With r2SCAN ΔSCF on r2SCAN+rVV10 geometries, we obtain for an F atom (bonded to Hf of the surface) of intact adsorbed SF4 on surface-hydroxylated m-HfO$_{2}$($\bar{1}$11) (2.3 OH_t and 2.3 OH_br per nm²) (adsorption density 0.76 nm⁻²) (remark: not checked against measurements; partly dissociated, with a bond stretched by over 18%; at best metastable, as a reacted form is lower) an E$_{B}$(F 1s) − E$_{B}$(F 1s of gaseous SF$_{4}$, site bonded to S at 1.66 Å) of -3.36 eV, an initial-state part of the F 1s shift (relative to F bonded to S in gaseous SF4, 1.66 Å from its heavy neighbour) of -1.40 eV and a final-state (screening) part of the F 1s shift (relative to F bonded to S in gaseous SF4, 1.66 Å from its heavy neighbour) of -1.96 eV.